Simulation summary

monoclinic MgHg<sub>2</sub>Te<sub>3</sub> (Cc, No. 9), (010) facet, 6.9 Å thick film; PBEsol+D3(BJ); ionization energy: 5.08 eV
tetragonal Nb<sub>3</sub>Te<sub>2</sub> (I4/mmm, No. 139), 2D sheet, 1L nanosheet; r2SCAN+D3(BJ); cleaving energy: 0.60 J m⁻²
monoclinic Zr<sub>2</sub>Se<sub>3</sub>Te (Cc, No. 9); HSE06+D3; avg. interlayer spacing: 6.698 Å
tetragonal Sr<sub>6</sub>NbO<sub>8</sub> (I4/mmm, No. 139), sulfur on the oxygen site (6-fold site), site fraction 1/16; DFT-r2SCAN; a: 7.272 Å; cell parameter along the c axis: 10.28 Å; mean dopant-site bond length (CN = 6): 2.717 Å; ΔV/V (per-atom volumes): 5.216 %
rhombohedral dialuminum trisulfide (R-3c, No. 167); DFT-PBEsol; G<sub>Hill</sub>: 56.18 GPa; Young's modulus (Voigt–Reuss–Hill average): 142.6 GPa; elastic stiffness constant C<sub>11</sub>: 183.3 GPa; elastic stiffness constant C<sub>12</sub>: 70.41 GPa; elastic stiffness constant C<sub>13</sub>: 58.09 GPa; elastic stiffness constant C<sub>33</sub>: 185.5 GPa
trigonal Mg<sub>2</sub>CdHgSe<sub>4</sub> (P3m1, No. 156), (11-20) facet, 8.6 Å thick film; DFT-r2SCAN; ionization energy: 6.03 eV
Rh3Co4 (R-3m), (11-20) surface, 5.2 Å film; r2SCAN+rVV10; surface energy: 2.65 J m⁻²
triclinic Zr<sub>2</sub>NbVN<sub>4</sub> (P1, No. 1); r2SCAN+rVV10; electronic DOS in a window of about ±0.4 eV centered on the Fermi energy: 0.270 states/eV per atom